First-principles data

HSE06 on r2SCAN geometries predicts that a Ga atom (bonded to 5 O; 3.66 Å from the defect) at an O vacancy (charge 0; the missing O was bonded to 1 In and 3 Zn; nearest metals In at 1.4 Å, Zn at 1.7 Å, Zn at 2.1 Å, Zn at 2.4 Å and Ga at 3.7 Å) in a-InGaZnO4 (cooling rate 270 K/ps) (remark: such values missed their lab check; a learned potential made the glass; the sign means little, as η is near 1) has a ⁷¹Ga quadrupole coupling C_Q (eQV_zz/h) of 15.7 MHz.